Simulation summary

PbFe2SnO6 (P4/mmm); PBE (remark: doubtful); spin polarization near E_F: 9.42 %
Sc2MnS4Cl2 (I4/mmm), +2.25% shear deformation between [110] and [001]; r²SCAN+rVV10 (remark: doubtful: the average over energy may be far from the value at the Fermi level itself, and can even change the other way); spin polarization near E_F: 98.28 %